Calculated properties

compound; space group; system; functional; theoretical gap between filled and empty levels [eV]
monoclinic In7GaP7As; Pm; neutral indium vacancy (site 6 of 7), 32-atom supercell; DFT-LDA; 0.000